Simulation summary

[r2SCAN] Al₂AuRu (Cmmm): density of states at the Fermi level with spin-orbit coupling = 0.33 per eV per atom
[r2SCAN] malayaite (SnCaSiO₅): V_zz at the Si nucleus = -0.95 ×10²¹ V/m², asymmetry parameter η of the Si EFG tensor = 0.57
[r2SCAN] Na₂DyMoO₈P (Ibca): ΔH_f = -2.72 eV per atom
[r2SCAN] PtNi₂Nb₂ (P4/mbm): size of the Ni NMR quadrupolar coupling C_Q = 19.7 MHz, highest NQR transition frequency for Ni = 9.91 MHz
[r2SCAN] Zn₃Cu₂Ir₂ (P1̄): 400–700 nm absorption cross section per volume of a sphere in water in the small-particle limit = 15 μm²/μm³, 700–1350 nm absorption cross section per volume of a sphere in water in the small-particle limit = 5.1 μm²/μm³
[r2SCAN+rVV10] NH4VO2(SO4)·3H2O (P21): electron density-of-states effective mass = 8.9 mₑ, 300 K effective density of conduction-band states N_C = 6.6e+20 cm^-3, gap to the next-higher conduction band = 0.00 eV, hole effective mass = 47 mₑ, m_dh* = 24 mₑ, effective density of states at the valence band edge at 300 K = 3e+21 cm^-3
[r2SCAN + spin-orbit coupling] AlFe₂Y (Pmma): net spin magnetization = 0.71 T
[r2SCAN] CaP₃O₉ (C222₁): electron density-of-states effective mass = 5.9 mₑ, 300 K effective density of conduction-band states N_C = 3.6e+20 cm^-3, E(next same-spin CB) − E(lowest CB) = 0.00 eV, hole effective mass = 9.4 mₑ, m_dh* = 6.2 mₑ, effective density of states at the valence band edge at 300 K = 3.9e+20 cm^-3
[r2SCAN+rVV10] Ag₄BaSb₃ (P4/mmm): Re(ε) at 633 nm = 8.0, imaginary part of the relative permittivity at 633 nm = 11
[HSE06] UCu₂Na₂Se₄ (C2/m): calculated energy band gap = 1.74 eV
[HSE06] Cu₂O₅As (Pc): calculated lowest direct bandgap = 1.36 eV
[r2SCAN] SnZn₅Y₆ (Cmmm): ΔH_f = -0.46 eV per atom
[r2SCAN] Ni₄CaGe₂ (P4₂/mnm): nickel 3d occupation number per atom = 8.9, Ni 3d-band center vs. E_F (occupied states) = -2.01 eV, germanium 4s occupation number per atom = 1.5, Ge 4s-band center vs. E_F (occupied states) = -9.46 eV, germanium 4p occupation number per atom = 3.3, Ge 4p-band center vs. E_F (occupied states) = -3.73 eV
[r2SCAN] Cu₂SrP₄ (Fddd): Re(ε) at 633 nm = 16, imaginary part of the relative permittivity at 633 nm = 7.5
[HSE06] RuAgCs₂Cl₆ (Fm3̄m): calculated lowest direct bandgap = 2.10 eV
[HSE06] C8H11Cl2CuN2 (P-1): calculated energy band gap = 3.45 eV
[r2SCAN] Sr2Ag2AsP (P-6m2): V_zz at the Sr nucleus = -0.32 ×10²¹ V/m², asymmetry parameter η of the Sr EFG tensor = 0.00, size of the Sr NMR quadrupolar coupling C_Q = 2.37 MHz, highest NQR transition frequency for Sr = 0.395 MHz, V_zz at the As nucleus = -7.36 ×10²¹ V/m², asymmetry parameter η of the As EFG tensor = 0.00
[r2SCAN] SnGaNb₄C₂ (P6̄m2): ΔH_f = -0.54 eV per atom
[r2SCAN] AgPt₂PdSc₄ (R3̄m): Sc 3d projected DOS at the Fermi level (states/eV per Sc atom) = 0.59, Pd 4d projected DOS at the Fermi level (states/eV per Pd atom) = 0.25, Pt 5d projected DOS at the Fermi level (states/eV per Pt atom) = 0.19, Ag 4d projected DOS at the Fermi level (states/eV per Ag atom) = 0.056
[r2SCAN] IrHf (Cmcm): CIELAB lightness = 76, a* = 1, b* value = 6, C*_ab = 6
[r2SCAN] Pt₃RhSc₂Si₄ (P4̄m2): Sc 3d projected DOS at the Fermi level (states/eV per Sc atom) = 0.78, Rh 4d projected DOS at the Fermi level (states/eV per Rh atom) = 0.36, Pt 5d projected DOS at the Fermi level (states/eV per Pt atom) = 0.17, Si 3p projected DOS at the Fermi level (states/eV per Si atom) = 0.25
[r2SCAN] Zn₄Rh₅Ni (P4/mmm): rigidity modulus = 81.2 GPa, Young's modulus of elasticity = 214 GPa, Poisson's ratio = 0.32, density = 10.5 g/cm³, bulk modulus (K) = 200 GPa, universal anisotropic index = 1.3
[r2SCAN+rVV10] AgSc5Te8 (F-43m): bulk modulus divided by modulus of rigidity = 3.92, longitudinal wave velocity = 3.68 km s⁻¹, transverse wave speed c_T = 1.60 km s⁻¹, mean sound speed = 1.81 km s⁻¹, θ_Debye = 171 K, κ_min = 0.39 W/m·K
[r2SCAN+rVV10] InSn4Te5 (R-3m): density of states at the Fermi level = 0.31 per eV per atom